DFT results

La₂Pd₂PAsO₂ (P4mm), neutral As_P, supercell size: 32 atoms; optB86b-vdW; density of states within about 0.4 eV of the Fermi level: 0.412 states/eV per atom
Pt₅Ag₃ (C2/m), Li_Ag (site 1 of 2), sublattice concentration 1/9; DFT (PBEsol); density of states within about 0.4 eV of the Fermi level: 0.913 states/eV per atom